Calculated properties

OSG network (SiCOH) of composition Si₂₇C₁₈O₄₅H₅₄ with 1.5 silicon atoms per CH3 group, reaction Si-O + NH3 → Si-NH2 + H-O of one molecule with one Si-O bond, one site picked for a low TS, d(Si–O) = 1.63 Å, CN(attacked Si) = 4 O, CN(leaving O) = 2 Si, θ(Si–O–Si) = 126°, pre-reactive complex; r2SCAN+rVV10 (remark: the glass is a bond-switching model); Si(attacked)–O(leaving) distance 1.63 Å; d(Si–N) between the attacked atom and the N from the molecule 3.91 Å; N(molecule)–H(transferred) distance 1.02 Å; distance d(O–H) between the leaving and transferred atoms 3.39 Å